Computed values

When double perovskite GeLa2MgO6 (+1% uniaxial strain along [11-20]) is calculated with r2SCAN (remark: doubtful: the cells may differ in a second way, such as a distortion that only some of them made, so their differences needn't come from the stated change), the shortest O–X distance (X in the first shell) is 1.897 Å. When CGaTa2 (#160) is calculated with TM, the formation enthalpy is -0.62 eV atom⁻¹.